{"formula": "BaK2Po2", "sg": "No. 164", "case": "temperature: 300", "xc": "Boltzmann equation in PET-MAD, on a structure that the potential relaxed and DFT didn't", "proportion of lattice thermal conductivity due to interband phonon tunnelling at 300 K (Boltzmann transport, machine-learned interatomic potential) [%]": 4, "proportion of heat-carrying phonon scattering due to 4-phonon interactions at 300 K (Peierls-Boltzmann equation, machine-learning force field) [%]": 10, "Λ50 at 300 K (phonon BTE, MLIP) [nm]": 17.9}
{"formula": "NbNaOCl4", "sg": "No. 1", "xc": "rev-vdW-DF2", "energy cost of exfoliation per unit area (ΔE_exf) [meV/Å^2]": 10.6}